WHCl5 adsorbed on W(110)
functional: optB88-vdW//rev-vdW-DF2
remark: the same calculation in rev-vdW-DF2 missed its lab check; a pose with a barely broken bond is lower; some starts fell apart, so it may be short-lived
E_form (ref. W(s), HCl(g), H2(g)): -6.06 eV

the aqueous cleavage of the Si-Ge bond of SiH2(OH)-GeH3 (a cluster model of SiGe) by OH⁻, 3 further explicit waters, etchant at 1 mol/L, associative path
functional: ωB97M-V/SMD//B3LYP-D4
remark: this method missed its lab check
electronic energy of the post-reactive complex measured from the reactants at infinite separation: -152.8 kJ mol⁻¹

polar orthorhombic (Pca21) HfO2, clamped to the polar phase's (101) plane at -1% biaxial strain, in its own lowest orientation
functional: HSE06 on r²SCAN+rVV10 geometries
remark: not checked against measurements
computed bandgap energy: 6.15 eV

Mo(110)-(2×1) with 0.5 ML of O in threefold hollow sites, C atom (bonded to 3 H and N; one of 8 alike) of intact adsorbed Sn(NMe2)4, adsorbed at a surface density of 0.89 × 10¹⁴ per cm²
functional: r²SCAN on r²SCAN+rVV10 geometries
atoms-in-molecules (AIM) charge on C in the ground state: 0.39 e
range (max − min) of C 1s shifts over like atoms in the initial-state approximation: 0.65 eV

perovskite GdScO3, (001) film at 0% biaxial strain, space group Pnma
functional: PBEsol
remark: not checked against measurements; functionals give different space groups
lowest optical phonon frequency at q = 0 (20-atom cell, no non-analytic correction): 80 cm^-1
highest optical phonon frequency at q = 0 (20-atom cell, no non-analytical correction): 660 cm^-1

methylated a-SiO2 representing SiOCH, with surface densities of 2.8 nm⁻² for Si-CH3 and 1.4 nm⁻² for OH, reaction iPrOH → OiPr* + H* (by O-H scission, opening one of the surface's Si-O bonds; iPrOH = isopropanol), 1.45 nm² of surface per supercell
functional: ωB97M-V//r²SCAN+rVV10
remark: not checked against measurements; one patch of a glass that a learned potential made; the slab may have a lower form
final-state energy with products adsorbed, relative to reactants at infinite separation: -0.16 eV

Zr in place of Al at the 180° domain wall on (10-10) in wurtzite AlN, the zigzag inversion boundary IDB*, charge +1, one defect per 93 Å² of wall
functional: r²SCAN+rVV10
distance from Zr to its nearest bonded neighbour at the lowest-energy domain-wall site: 2.03 Å
q_Bader(Zr) at the most stable domain-wall site: 2.32 e
minimum bond length at Zr in the domain where the defect is lowest in energy: 2.03 Å
Bader partial charge of the zirconium atom in its preferred domain: 2.30 e

diffusion of the Co self-interstitial along the coincidence interface of B20 CoSi(001) with N-terminated TiN(111), 6:15 heterointerface supercell, azimuthal angle 0°, misfit strain of 1.5% and -2.4% accommodated in TiN
functional: r2SCAN
remark: this method missed its lab check; an idealized interface; a path might leave an antisite behind; the host has moments that may be an artifact; not relaxed in its magnetic state; may depend on the cell's width; the interface was relaxed in a higher electronic state
ΔEm ([100]): 2.13 eV
ΔEm ([010]): 2.13 eV
lowest-direction migration energy relative to bulk: 0.73 eV
migration barrier in the easiest direction minus the bulk's, plus the segregation energy: -3.82 eV

CH3 overlayer on C54 TiSi2(131) (mixed Si/Ti termination, a < b < c), slab area 1.11 × 10⁻¹⁴ cm² per cell
functional: RPBE//rev-vdW-DF2
remark: not checked against measurements; the surface itself rearranges
coverage-averaged adsorption energy at 10.0/nm², per adsorbate, negative when stable: -1.29 eV
coverage-averaged adsorption energy at 10.9/nm², per adsorbate, negative when stable: -1.12 eV

amorphous Si3N4 with 4.3 NH2 and 4.3 NH per 100 Å² of surface, HfCl4 adsorbed on a full inhibitor layer of pivalic acid (bound by tBuCOOH + NH2* → C5H9O2* + NH3; 3.4 per nm²), 1.16 nm² supercell, gas pressure 10 Pa
functional: transition-state theory on optB88-vdW//r²SCAN+rVV10
remark: not checked against measurements; one patch of a glass that a learned potential made; the slab has a lower form; with estimated vibrations
log10 of the fractional coverage of physisorbed or chemisorbed intact molecules in equilibrium with the gas at 250 °C, not counting reactions: -8.6

reaction Mo((CH3)3CN)(NH)* → Mo((CH3)3CNH)N* on Mo/N-terminated β-Mo2N(001)
functional: harmonic transition-state theory on RPBE//rev-vdW-DF2
remark: the program warned about an electronic state
log10(kf/s⁻¹) at 200 °C: -17.2
log10(kf/s⁻¹) at 300 °C: -11.9
log10(kf/s⁻¹) at 400 °C: -8.3

a-InGaZnO4 (cooling rate 3 K/ps), Ga atom (bonded to 4 O at 1.81 to 1.92 Å) (the lower in coupling of 2 such), pristine structure from quench run 2
functional: r²SCAN with semicore states
remark: such values missed their lab check; a learned potential made the glass
NQCC C_Q for Ga-71: -17.6 MHz

hydroxyl-terminated wurtzite ZnO(0001) with bridging OH at a surface density of 5.6 nm⁻², surface O atom (bonded to 2 H and Zn; donating 2 H bonds to O; 0.6 Å above the adsorbate-free surface's top heavy atom) beside reacted SiMe3Cl (split into C3H9Si (on O) and Cl (on Zn)), adsorbed at a surface density of 0.92 × 10¹⁴ per cm²
functional: r²SCAN on r²SCAN+rVV10 geometries
remark: the slab has an unscreened polarization field; other products may be lower
atoms-in-molecules (AIM) charge on O in the ground state: -1.35 e
QTAIM charge of O in the presence of the core hole, including the hole's charge: -0.85 e

isolated neutral Cl–Ti atom pair, collision: head-on, energy: CM frame, electronic state: lowest found
functional: scalar-relativistic r²SCAN
remark: not checked against measurements
distance of closest approach at 1000 eV: 0.4658 Å
distance of closest approach at 3000 eV: 0.3046 Å

B at the coincidence interface of Cu(111) with bcc Ta(110), energetically preferred site, coverage of one solute per 0.78 nm², surface cells matched 14:10, misorientation 10.2°, Ta in-plane strains 3.1% and -2.7%
functional: r2SCAN
remark: an idealized interface, with no sites tried inside the Ta
shortest B-Cu distance from the solute: 2.01 Å
shortest B-Ta distance from the solute: 2.19 Å
B solute charge from Bader analysis: -1.09 e
Voronoi cell volume of the B solute: 9.6 Å^3

4H-SiC [P63mc, No. 186], P_Si–V_C, 4H polytype, charge +2, spin 1/2, on the quasi-cubic site of C and the quasi-cubic site of Si, about C3v symmetry, nucleus: C with 4 Si at 1.85 to 1.90 Å, 4.87 Å from the atom with the most spin, mean of 3 alike
functional: DD-PBE0 on HSE06 geometries
¹³C Fermi contact term a: 12.7 MHz
¹³C anisotropic hyperfine parameter b (A∥ = a + 2b): 2.89 MHz
atomic spin population (Voronoi partitioning): 0.028 electrons

Al/F co-substituted rutile TiO2 (1 Ti-site Al and 1 O-site F per 8 f.u.), coherent epitaxial (101) film on RuO2, most stable of the arrangements tested, P1 structure
functional: PBEsol
remark: not checked against measurements; for one orientation of the dopants
total-energy difference (strained minus stress-free cell): 12.6 meV per formula unit
in-plane stress (σxx + σyy)/2 (tensile positive): -4.3 GPa
in-plane strain imposed via the basal lattice parameter (positive = tensile): -2.54 %
strain applied to the film plane via the c lattice parameter (tension positive): 5.42 %

vapor-phase reaction of allyl(cyclopentadienyl)nickel with Si2H6 yielding cyclopentadienylnickel hydride and CH2CHCH2SiH2SiH3
functional: transition-state theory with Eckart tunneling on ωB97M-V//ωB97X-D3(BJ)
remark: not checked against measurements; part of the path wasn't followed, so the barrier may be higher; needs a change of spin, so may be far slower
log10 of the fraction of collisions leading to reaction at 100 °C (singlet path, high-pressure limit): -17.9
log10 of the fraction of collisions leading to reaction at 200 °C (singlet path, high-pressure limit): -15.1
log10 of the fraction of collisions leading to reaction at 300 °C (singlet path, high-pressure limit): -13.4
log10 of the fraction of collisions leading to reaction at 400 °C (singlet path, high-pressure limit): -12.1

pseudomorphic Zn film on V(110)
functional: rev-vdW-DF2
remark: the same calculation in r2SCAN+rVV10 missed its lab check on wetting; a layer relaxed to another structure in this method
energy per film atom to move the first monolayer from on top of the substrate to just below its top layer: 0.96 eV

H-transfer step from adsorbed CCCHCHO to the Cu(111) surface, CCCHCHO* → CCCHCO* + H*
functional: optB88-vdW//rev-vdW-DF2
remark: the same calculation in rev-vdW-DF2 missed its lab check
Ea from the adsorbed reactant: 1.17 eV

ligand exchange reaction [In(H2O)6]³⁺ + C2H3O2⁻ → [In(C2H3O2)(H2O)5]²⁺ + H2O in water, ligand, in any protonation state: acetate
functional: DLPNO-CCSD(T)/CBS//B3LYP-D4 plus ωB97M-V/SMD solvation with no outer waters
remark: the same calculation in ωB97M-V/SMD missed its lab check; the method's mean absolute error on like measurements is 9.5 log units
log10 of the association constant at 25 °C: 13.5

gas-phase dissociation Me2NNH2 → CH3NNH2 + CH3, parent molecule: 1,1-dimethylhydrazine
functional: PBE0-D3(BJ)//ωB97X-D3(BJ)
remark: not checked against measurements
bond dissociation energy D_0: 2.54 eV

short-circuited Ru(0001)/wurtzite AlN(0001)/Ru(0001) capacitor, 6 cation planes thick, hcp Ru strained to fit the film, abrupt single-domain model
functional: r²SCAN+rVV10
remark: not checked against measurements; the film is so thin that its interfaces distort its middle
zero-field surface-normal polarization of the local structure at mid-thickness (layered hexagonal P6₃/mmc phase taken as P = 0): 135.6 μC cm⁻²
mid-film strain along the film normal, referenced to bulk with identical in-plane lattice constants: 0.0 %

H_i in a-Ga-Zn-O (Ga:Zn = 5:1), defect charge -1, three Ga–H bonds of 1.68, 1.99 and 2.18 Å, nearest O at 2.34 Å from H
functional: r2SCAN
remark: a learned potential made the glass; this method's wavenumbers just missed their lab check
highest H vibrational frequency in the harmonic approximation: 1485 cm^-1
QTAIM charge of H: -0.51 e

a-In–Ga–Zn–O with cation ratio In:Ga:Zn = 1:3:6, H atom (neighbours Zn at 1.62 Å (which has 4 O), Ga at 1.88 Å (3 O); nearest O at 2.55 and 2.61 Å) at an O vacancy holding one H (charge -1; as H on metal; the missing O was bonded to 2 Ga and 1 Zn; nearest metals Ga at 1.8 Å, Zn at 2.0 Å, Ga at 2.4 Å, Zn at 2.5 Å and Zn at 3.1 Å)
functional: r2SCAN
remark: such values missed their lab check, which had only other elements; a learned potential made the glass; it may ionize in a larger cell; metals trap two of the electrons, and in HSE06 such forms are almost never as stable as charge +1
²H quadrupolar coupling constant (C_Q): 0.077 MHz
EFG tensor asymmetry: 0.07

gaseous SiMe2(NHtBu), name: (tert-butylamido)dimethylsilicon
functional: ωB97M-V//ωB97X-D3(BJ)
E(cation, optimized) − E(cation, neutral geometry): -1.18 eV
energy of the relaxed anion relative to the anion at the neutral geometry: -0.60 eV

non-crystalline Al2O3 with an areal fluorine density of 7.2 atoms nm⁻², reaction F* + aniline → NHPh* + HF, 1.11 nm² supercell, gas pressure 10 Pa
functional: transition-state theory on optB88-vdW//r²SCAN+rVV10
remark: r2SCAN+rVV10 missed its lab check on sticking probabilities; includes a rearrangement of the surface; one patch of a glass that a learned potential made; the slab has a lower form
Arrhenius activation energy of the reaction from the adsorbed state at 250 °C: 2.20 eV
log10(k/s⁻¹) from the adsorbed state at 250 °C: -8.2

clean (110)-oriented NiAl surface, reaction Hf(NMe2)4 → C8H23HfN4* + H* (by C-H scission; Hf(NMe2)4 = tetrakis(dimethylamido)hafnium) at a full inhibitor layer of aniline (bound by aniline → C6H6N* + ½ H2; 4.3 per nm²), less one molecule per cell,, 0.92 nm² of surface per supercell
functional: rev-vdW-DF2//r²SCAN+rVV10
remark: not checked against measurements
TS energy relative to separated reactants: 0.81 eV
ΔETS = ETS(with inhibitor) − ETS(without inhibitor), best site on each surface: 1.93 eV

reaction Co(tmeda)(C2H5)Cl* → Co(tmeda)Cl* + C2H5* on Al/Co-terminated CoAl(110), tmeda: tetramethylethylenediamine
functional: r²SCAN+rVV10//rev-vdW-DF2
remark: the same calculation in rev-vdW-DF2 missed its lab check; the energy of spin polarization is rev-vdW-DF2's; the program warned about an electronic state; may be too high, as its change with spin is borrowed; a lower path, on which other bonds change too, may exist; no saddle, as the path falls straight to the products; the slab's lower magnetic state isn't used
ΔE_max of the proposed path vs. adsorbed reactant: 0.53 eV

baddeleyite (ZrO2), Al_Zr–N_O, charge +2, on the O site with 3 Zr at 2.05 to 2.16 Å, atom: Al with 4 O at 1.82 to 1.91 Å and 1 N at 1.90 Å, part of the defect
functional: PBEsol ΔSCF on r²SCAN geometries
remark: such values missed their lab check, which had only other elements
Al 2p binding energy minus that of aluminum substituting for zirconium in charge state -1: 0.01 eV

clean (100)-oriented TiN surface, reaction [C2H3O2]* + MoCp2H2 → H* + [C2H3O2]MoH(C5H5)2* (MoCp2H2 = bis(cyclopentadienyl)dihydridomolybdenum) at a full inhibitor layer of acetic acid (bound by AcOH → C2H3O2* + ½ H2; 5.6 per nm²), less one molecule per cell,, 1.78 nm² supercell, gas pressure 10 Pa
functional: transition-state theory on r²SCAN+rVV10
remark: not checked against measurements; from a constrained structure, not a true saddle; the constraint may raise the top; with estimated vibrations
Arrhenius activation energy of the reaction from the adsorbed state at 250 °C: 3.54 eV
log10 A (s⁻¹), reaction from the adsorbed state, 250 °C: 12.3
log10(k/s⁻¹) from the adsorbed state at 250 °C: -21.8
log10 of the forward rate per site in s⁻¹ at 250 °C, ignoring the reverse reaction: -24.2

the aqueous conversion of [Ti(NH3)(OH)4] (trigonal bipyramidal, singlet) to [TiO(NH3)(OH)2] (tetrahedral, singlet), balanced by liquid water
functional: ωB97M-V/SMD//B3LYP-D4 with no outer waters
remark: not checked against measurements
ΔG° at 25 °C: 14.8 kJ mol⁻¹